With r²SCAN, we obtain for polar orthorhombic (Pca21) HfO2 with Te on 12.5% of the cation sites (stress-free, Hf28Te4O64 SQS supercell, one configuration) (remark: not checked against measurements) a lattice constant a of 5.305 Å, a unit-cell dimension along the b axis of 5.065 Å and a unit-cell parameter c of 5.075 Å.